Simulation summary

At the EV93 level, cadmium indium oxide [R3m, rhombohedral] (on the lattice of CdGa2O4) shows a calculated band gap of 1.41 eV.